First-principles data

Sr14Ni7O27 (P3) / DFT-r2SCAN (remark: the magnetic order is undecided) / magnetic moment: 0.04 μ_B/atom
La2YThN4 (P2/m) / DFT-r2SCAN / magnetic moment: 0.00 μ_B/atom
NdScNi (Pnma) / BEEF-vdW (remark: 4f moments left out) / magnetic moment: 0.00 μ_B/atom
Zr3Tl2B4 (R-3m) / DFT-r2SCAN / magnetic moment: 0.00 μ_B/atom
La4NiN2 (Cmcm) / DFT-r2SCAN (remark: the magnetic order is undecided) / magnetic moment: 0.07 μ_B/atom
Ca2ZrO3 (P6_3/mmc) / r²SCANh / magnetic moment: 0.00 μ_B/atom
YBiOS2 (P4/nmm) / DFT-r2SCAN / magnetic moment: 0.00 μ_B/atom
Rb2CuAs (Cmcm) / r²SCAN+rVV10 / magnetic moment: 0.00 μ_B/atom
EuAl (Pmmn) / DFT-r2SCAN / magnetic moment: 3.66 μ_B/atom
Rb2NaTmF6 (I4/m) / DFT-r2SCAN (remark: 4f moments left out) / magnetic moment: 0.00 μ_B/atom
ordered Mg0.2Zn0.8Co2Si (P4/mmm) / DFT-r2SCAN / magnetic moment: 0.00 μ_B/atom
Rb2Ge2Se5 (Cm) / r²SCAN+rVV10 / magnetic moment: 0.00 μ_B/atom
Ba2V3O8 (Pba2) / r²SCAN+U / magnetic moment: 0.23 μ_B/atom
Zr3NbP8 (Pm) / DFT-r2SCAN / magnetic moment: 0.00 μ_B/atom
Co15IrPt56 (P-31m) / DFT-r2SCAN / magnetic moment: 0.68 μ_B/atom
Cu2TiO3 (Cm) / DFT-r2SCAN / magnetic moment: 0.00 μ_B/atom
Ni2Pt (C2/m) / DFT-r2SCAN / magnetic moment: 0.65 μ_B/atom
YAgTe2 (P3m1) / r²SCAN+rVV10 / magnetic moment: 0.00 μ_B/atom
Cu8Mo3O16(SO4) (Pm) / DFT-HSE06 / magnetic moment: 0.06 μ_B/atom
CaLuSi2 (P2_1/m) / DFT-r2SCAN / magnetic moment: 0.00 μ_B/atom
ordered Ga0.5Al0.5N (Pmc2_1) / r²SCAN+rVV10 / magnetic moment: 0.00 μ_B/atom
Ni13Si3 (Im-3m) / DFT-r2SCAN / magnetic moment: 0.27 μ_B/atom
BaHf2N3 (P-3m1) / DFT-r2SCAN / magnetic moment: 0.00 μ_B/atom
ordered CdSnSb0.5As1.5 (C2) / r²SCAN+rVV10 / magnetic moment: 0.00 μ_B/atom